Crystal, Space group, Method, m_e* (DOS) [m₀], Electron effective density of states (Nc) at 300 K [cm⁻³], Spacing of the two lowest conduction bands in the spin channel of the CBM [eV], Hole mass [m₀], Density-of-states mass m_d* for holes [m₀], Effective density of states in the valence band at 300 K [cm⁻³]
CrLaBaO₄, "I4mm, No. 107", r²SCAN+U, 0.68, 1.4e+19, 0.38, 5.6, 8.7, 6.4e+20